LaCu3Zn2 [Cmmm]
functional: r²SCAN
mean Bader charge on lanthanum atoms: 1.42 e
mean Bader charge on copper atoms: -0.37 e
mean Bader charge on zinc atoms: -0.16 e

Sr3Mo2N6 [Imm2]
functional: r²SCAN
mean Bader charge on strontium atoms: 1.53 e
mean Bader charge on molybdenum atoms: 2.13 e
mean Bader charge on nitrogen atoms: -1.48 e

ZrRu6P4 [P-6m2]
functional: r²SCAN
mean Bader charge on zirconium atoms: 1.82 e
mean Bader charge on ruthenium atoms: -0.06 e
mean Bader charge on phosphorus atoms: -0.36 e

Ga4MgSr2Zn3 [P-4m2, no. 115]
functional: r²SCAN
mean Bader charge on strontium atoms: 1.36 e
mean Bader charge on magnesium atoms: 1.45 e
mean Bader charge on zinc atoms: -0.39 e
mean Bader charge on gallium atoms: -0.75 e

GaNSiY4 [Cmcm, no. 63]
functional: r²SCAN
mean Bader charge on yttrium atoms: 1.65 e
mean Bader charge on gallium atoms: -2.28 e
mean Bader charge on silicon atoms: -2.31 e
mean Bader charge on nitrogen atoms: -2.00 e

tetragonal molybdenum nickel boride
functional: r²SCAN
mean Bader charge on molybdenum atoms: 0.87 e
mean Bader charge on nickel atoms: -0.16 e
mean Bader charge on boron atoms: -0.79 e

Rb3Y2TiTe6 [C2/m]
functional: r2SCAN+rVV10
mean Bader charge on rubidium atoms: 0.77 e
mean Bader charge on yttrium atoms: 1.87 e
mean Bader charge on titanium atoms: 1.50 e
mean Bader charge on tellurium atoms: -1.26 e

Co2Ti5 [C2/c, no. 15]
functional: r²SCAN
mean Bader charge on titanium atoms: 0.96 e
mean Bader charge on cobalt atoms: -2.41 e